Formula & System & Functional & Remark & ε$_∞$ (mean) \\
\hline
monoclinic (P21/c) ZrO2 with N on 6.25% of the anion sites and compensating vacancies on 3.12% of the O sites & stress-free, Zr32O58N4 cell & r2SCAN & not checked against measurements & 5.00 \\
aluminum- and silicon-doped Pca2_1 ZrO$_2$ with the two dopants on 6.25% and 3.12% of the cation sites respectively and 1.56% of the O sites vacant for charge compensation & zero pressure, one Zr$_{29}$Al$_2$SiO$_{63}$ SQS & r2SCAN+rVV10 & not checked against measurements; the polar phase is strongly distorted & 4.89 \\
monoclinic (P21/c) HfO2 with Ca on 6.25% of the cation sites and Mo on 6.25% of the cation sites & stress-free, one quasi-random Hf28Ca2Mo2O64 cell & r2SCAN & not checked against measurements & 4.77 \\
La,Sc-codoped m-Hf$_{0.5}$Zr$_{0.5}$O$_2$ (P21/c), 6.25% La and 6.25% Sc per cation site, compensating V_O on 3.12% of O sites & zero pressure, one Hf$_{14}$Zr$_{14}$La$_2$Sc$_2$O$_{62}$ SQS & HSE06 & not checked against measurements & 4.31 \\
ZrO$_2$ in the tetragonal P42/nmc phase with 3.12% tellurium substitution on the cation sublattice & zero pressure, one Zr$_{31}$TeO$_{64}$ SQS & HSE06 & not checked against measurements & 4.79 \\
tetragonal P42/nmc ZrO$_2$ with In and Ta substituting 3.12% and 3.12% of the cations, respectively & zero pressure, one Zr$_{30}$InTaO$_{64}$ SQS & r2SCAN+rVV10 & not checked against measurements & 5.10 \\
monoclinic (P21/c) Hf0.5Zr0.5O2 with La on 3.12% of the cation sites and Ta on 3.12% of the cation sites & stress-free, one quasi-random Hf15Zr15LaTaO64 cell & r2SCAN & not checked against measurements & 4.73 \\
P42/nmc tetragonal Hf$_{0.5}$Zr$_{0.5}$O$_2$, Sr on 6.25% of cation sites, compensating O vacancies on 3.12% of O sites & ε$_{xx}$ = ε$_{yy}$ = 0% referred to the polar phase's (001) plane, this phase's own lowest-energy orientation, one SQS realization, Hf$_{15}$Zr$_{15}$Sr$_2$O$_{62}$ & PBEsol & not checked against measurements; the tetragonal cell is distorted, and is tetragonal only on average & 5.19 \\
tetragonal Hf$_{0.5}$Zr$_{0.5}$O$_2$ in P42/nmc with La at 3.12% and Y at 3.12% of the cation sites and O vacancies at 1.56% of the O sites for charge neutrality & zero pressure, one Hf$_{15}$Zr$_{15}$LaYO$_{63}$ SQS & PBEsol & not checked against measurements; the tetragonal cell is distorted, and is tetragonal only on average; the cell is held, and may deform if free; the atoms moved further after the cell was relaxed, which leaves some stress & 5.28 \\
gadolinium- and germanium-doped Pca2_1 HfO$_2$ with the two dopants on 12.5% and 6.25% of the cation sites respectively and 3.12% of the O sites vacant for charge compensation & zero pressure, one Hf$_{26}$Gd$_4$Ge$_2$O$_{62}$ SQS & HSE06 & not checked against measurements & 4.27 \\
polar orthorhombic (Pca21) ZrO2 with Y on 3.12% of the cation sites, Sc on 3.12% of the cation sites and compensating vacancies on 1.56% of the O sites & stress-free, one quasi-random Zr30YScO63 cell & r2SCAN+rVV10 & not checked against measurements & 4.98 \\
P42/nmc tetragonal Hf$_{0.5}$Zr$_{0.5}$O$_2$, Sc on 6.25% of cation sites, compensating O vacancies on 1.56% of O sites & zero pressure, one Hf$_{15}$Zr$_{15}$Sc$_2$O$_{63}$ SQS & HSE06 & not checked against measurements & 4.56 \\